AgTi₄ [No. 139], +1.5% shear strain between [100] and [001] / PET-OMat-S (machine-learned potential) (remark: without LO-TO splitting) / highest Γ-point phonon frequency 252 cm-1
Cd3Zn3S2Te4 [P3m1] / PET-OMAD-S (machine-learned potential) (remark: without LO-TO splitting) / highest Γ-point phonon frequency 301 cm-1